Simulation summary

When gaseous MoCl3(NCMe)⁻ (triplet, rearranged, anion of: (acetonitrile)trichloromolybdenum) is calculated with PBE0-D3(BJ)//ωB97X-D3(BJ) (remark: the singlet is spin-contaminated, so the true gap may differ much), the electronic energy of the singlet state with respect to the triplet state is 0.26 eV.

When InAs (F-43m) at a substitutional Pb doping level of 2.8×10²⁰ cm⁻³ (In-site dopant fraction x = 1.56%) (neutral dopants in a periodic supercell, lattice constants fixed at the undoped r2SCAN+rVV10 values, without SOC) is calculated with LAK on r2SCAN geometries (remark: not checked against measurements; dopant states pin the Fermi level, so the carrier count is an estimate), the E_V(doped) − E_V(undoped) with the host cores aligned is -0.005 eV, the spectral weight P_Km(k) of the valence band edge state is 100 %, the Pb contribution to the valence band maximum is 0.4 %, the valence band edge spin splitting (minority minus majority) is 0.009 eV, the conduction-band shift ΔE_c relative to the undoped crystal, aligned at the host cores is -0.129 eV and the Bloch spectral weight of the CB edge is 69 %.

When an ordered monolayer of the thiol C7H8S (R-SH → RS* + H*, R = benzyl, H* on a surface anion) on bare monoclinic HfO2(001) (3.79 molecules per nm², 2 per cell) is calculated with r2SCAN+rVV10 on rev-vdW-DF2 geometries (remark: not checked against measurements; the surface may rebuild to a lower form), the energy change per molecule on reaction of the gas with the uncoated surface (negative if energy is released) is -2.14 eV.

When the ligand transfer F* + SiCl3(CH3) → Cl* + SiFCl2(CH3), which hands Cl to a top In atom (originally bonded to 6 F) on InF3(01-12) (in-plane supercell area: 1.17 nm2) is calculated with RPBE//r2SCAN+rVV10 (remark: not checked against measurements), the energy of the most stable bound configuration located relative to reactants at infinite separation is -0.26 eV and the energy of the separated products relative to the most strongly bound state found is -0.40 eV.

We ran DFT-HSE06 on interstitial Ag in Bi3SbTe6 (R-3m) (an ordered alloy) and found that its Ag–Te nearest-neighbour bond length for charge +1 is 2.93 Å.

We ran DFT-r2SCAN on an O atom (bonded to 2 Ga and 1 Zn; 3.39 Å from the defect) at interstitial H (charge -1; as H on metal; nearest metals Ga at 1.6 Å, Zn at 2.5 Å, Zn at 3.0 Å, Zn at 3.1 Å and Zn at 3.2 Å) in amorphous Ga-Zn oxide (Ga:Zn = 2:1) (remark: not checked against measurements; a learned potential made the glass; usually not the lowest form at this charge; without the cell's charged background, about 0.2 eV higher per unit of positive charge; with the core hole its sign may differ) and found that its O 1s BE shift (initial state only) vs. mean O BE of the defect-free film is -0.25 eV and its initial-state O 1s core-level shift (CLS) from the same atom's binding energy in the pristine structure is -0.03 eV.

We ran ωB97M-V/SMD//B3LYP-D4 on the aqueous-phase reaction of HF2⁻ with SiH2(SiH3)-SiH3 (Si cluster model) that breaks the Si-Si bond (explicit solvation by 2 further H2O, 1 mol dm⁻³ etchant, by an associative mechanism) (remark: this method missed its lab check) and found that its overall free-energy barrier ΔG‡ (25 °C, largest climb from the reactants or any earlier minimum) is 96.0 kJ mol⁻¹, its log10 of the Eyring rate constant per bond (s⁻¹) at 25 °C and 1 M etchant is -4.0 and its dilute-limit log k at 25 °C (k = second-order Eyring rate constant per bond in M⁻¹ s⁻¹) is -4.0.

We ran HSE06 ΔSCF on an N atom (bonded to 4 Ga at 1.94 to 2.06 Å; 2.3 Å from the defect's centre; 1.4 Å into the GaN from the interface at the Ga face (0001) of GaN) at interstitial H (charge -1; 2.7 Å into the GaN from the interface at the Ga face (0001) of GaN) in a stack of Al2O3/GaN(0001) interface (remark: atoms' shifts narrowly missed their lab check; one small model of the interface; the glass has partly ordered) and found that its E_B(N 1s) − ⟨E_B⟩(N 1s inside defect-free GaN) is -0.50 eV.

We ran ωB97X-D3(BJ) on the gas-phase ligand exchange Ta(CH3)3I2 + Al(CH3)3 → Ta(CH3)4I + Al(CH3)2I and found that its r(Ta–C) for the bond formed in the first product is 2.15 Å, its MBO of the newly formed Ta–C bond in product 1 is 1.11, its Ta Hirshfeld charge (first product) is 0.69 e, its Al-I bond length in the second product (bond formed by the reaction) is 2.47 Å, its MBO(Al–I) for the new bond in the second product is 1.13 and its Hirshfeld charge of the aluminum atom in the second product is 0.53 e.

We ran DFT-HSE06 on a Mo interstitial in alpha-aluminum(III) oxide (R-3c) (total magnetic moment 2 μB for q = +4 and 3 μB for q = +3) (remark: the same atoms are lower as another defect; an unsure charge correction) and found that its E(4+/3+) - E_VBM is 1.45 eV and its E_CBM - E(4+/3+) is 6.66 eV.

When the etch step (*Si)2(*SiBr)SiBr + H(g) → (*Si)(*SiBr)SiHBr + *Si• (H• breaking the Si-Si back bond) on Si(100)(2×1)-Br, one Br atop each dimer atom (in-plane supercell area: 1.18 nm2) is calculated with HSE06-D3(BJ)//r2SCAN+rVV10 (remark: this method missed its lab check on barriers; semilocal DFT tends to lower or remove radicals' barriers; the saddle may be that of another motion), the ΔE‡ relative to the adsorbed state is 0.06 eV, the transition-state energy vs. reactants at infinite separation is 0.03 eV, the activation barrier in the reverse direction is 0.77 eV and the overall barrier height, max(E_j − E_i) for state j after state i is 0.06 eV.

We ran ωB97M-V/SMD//B3LYP-D4 on the first intermediate in the aqueous oxidation of the Si-Si bond of Si(SiH3)(OH)2-SiH3 (a cluster model of silicon) by H2O2 (2 further explicit waters, etchant at 1 mol/L, multistep oxidation; at this point: adduct) and found that its Si-Si Wiberg bond order (bond to the leaving group) is 0.90, its IAO charge on the central Si atom is 1.11 e and its intrinsic atomic orbital (IAO) charge of the departing silicon is 0.29 e.

We ran DD-PBE0 on HSE06 geometries on Nb on Zr's site next to a vacancy of O in monoclinic ZrO2 (P21/c) (charge +2, spin 1/2, on the O site with 3 Zr at a mean 2.09 Å, about C1 symmetry, nucleus: O with 2 Zr at 2.04 to 2.15 Å and 1 Nb at 2.10 Å, 2.1 Å from the atom with the most spin) and found that its Fermi contact hyperfine coupling a_iso of ¹⁷O is 3.19 MHz, its axial component of the ¹⁷O hyperfine tensor, (A∥ − A_iso)/2 is -3.84 MHz, its ¹⁷O C_Q is 2.20 MHz and its atomic spin population (Voronoi partitioning) is 0.040 electrons.

We ran HSE06 on r2SCAN geometries on the O atom (of those within 4 Å) whose 1s level changes most at an O vacancy (charge 0) in a-InGaZnO (In:Ga:Zn = 4:2:3) (remark: such values missed their lab check; a learned potential made the glass; some sites may ionize in a larger cell; some sites include a lasting rearrangement of the glass) and found that its site-averaged ¹⁷O quadrupolar coupling magnitude abs(C_Q) over 4 sites bonded to 1 In, 1 Ga and 1 Zn is 4.37 MHz.

When the reaction MoH2(EtCp)2* → MoH(EtCp)2* + H* on Mo(110) precovered with 1.7 (EtCp) per nm² (1.75 nm² cell) is calculated with harmonic transition-state theory on RPBE//rev-vdW-DF2 (remark: an adsorbate's ring lies on the surface, and has nearly left its metal; may be too fast, as any rise to the separated fragments isn't counted), the log10 of the forward rate coefficient in s⁻¹ at 200 °C is 12.0, the log10 of the forward rate coefficient in s⁻¹ at 300 °C is 12.2 and the log10 of the forward rate coefficient in s⁻¹ at 400 °C is 12.3.

When the reaction C2H2* → CHC* + H* on Si-terminated HfSi(210) (axes b < c < a) is calculated with RPBE//rev-vdW-DF2 (remark: the barrier may be too low, as DFT didn't follow the whole path), the forward activation barrier from the adsorbed reactant is 1.33 eV and the transition-state energy relative to the gas-phase reactant is -0.28 eV.